{"formula": "orthorhombic LuBr2I", "sg": "Cmcm", "xc": "OFR2", "mean electron mass [m_e]": 0.72}
{"formula": "MgCdSi2As4", "sg": "I-4", "xc": "rev-vdW-DF2", "mean electron mass [m_e]": 0.10}
{"formula": "trigonal SnPt3S6Se2", "sg": "P3m1", "xc": "optPBE-vdW", "mean electron mass [m_e]": 0.64}
{"formula": "Au2GeSe3", "sg": "Cc", "xc": "HISS", "mean electron mass [m_e]": 0.73}
{"formula": "rhombohedral CsSbTe2", "sg": "R3m", "xc": "DFT (PBEsol)", "mean electron mass [m_e]": 0.14}
{"formula": "rhombohedral SrZnO2", "sg": "R-3m", "xc": "DFT-LDA", "mean electron mass [m_e]": 0.49}
{"formula": "trigonal Ba3SnTi2O9", "sg": "P-3m1", "xc": "mBJ", "mean electron mass [m_e]": 1.76}
{"formula": "monoclinic CsKAg2ZrS4", "sg": "P2", "xc": "DFT (PBEsol)", "mean electron mass [m_e]": 0.38}
{"formula": "triclinic ordered AgAl0.5In0.5Se0.5S1.5", "sg": "P1", "xc": "DFT-LDA", "mean electron mass [m_e]": 0.13}
{"formula": "orthorhombic Zr3Pt3GeSi2", "sg": "Imm2", "xc": "WC", "remark": "doubtful", "mean electron mass [m_e]": 1.10}
{"formula": "cubic TaIrSi", "sg": "F-43m", "xc": "MN12-L", "mean electron mass [m_e]": 0.26}
{"formula": "tetragonal LuZr2NbO8", "sg": "I-4", "xc": "DFT (PBEsol)", "mean electron mass [m_e]": 1.94}